{"compound": "Pb₂RuSnO₆", "space_group": "P4/mmm, No. 123", "method": "PW91", "remark": "doubtful: it includes the strain energy of another functional's geometry", "ΔEf [eV atom⁻¹]": -1.1}
{"compound": "GaIn₂BP₄", "space_group": "Pm, No. 6", "method": "r2SCAN meta-GGA", "ΔEf [eV atom⁻¹]": -0.2}
{"compound": "GaBSb₂", "space_group": "R3m, No. 160", "method": "DFT (PBEsol)", "remark": "doubtful: it includes the strain energy of another functional's geometry", "ΔEf [eV atom⁻¹]": 0.3}
{"compound": "CuPt-ordered InGaSb₂", "space_group": "R3m, No. 160", "method": "RPBE+D3", "ΔEf [eV atom⁻¹]": -0.1}
{"compound": "Ga₂AlAs₂Sb", "space_group": "Cm, No. 8", "method": "PW91", "remark": "doubtful: it includes the strain energy of another functional's geometry", "ΔEf [eV atom⁻¹]": -0.3}
{"compound": "Ta₃NbCo₈", "space_group": "P3m1, No. 156", "method": "PET-OMat-S (machine-learned potential)", "ΔEf [eV atom⁻¹]": -0.2}
{"compound": "orthorhombic La₂Ti₂O₇", "space_group": "Cmc2₁, No. 36", "method": "SevenNet-l3i5 (machine-learned potential)", "ΔEf [eV atom⁻¹]": -3.3}
{"compound": "zincblende AlN", "method": "r2SCAN meta-GGA", "ΔEf [eV atom⁻¹]": -1.6, "expt.": "AlN (P63mc): formation enthalpy -318 kJ/mol (298.15 K)"}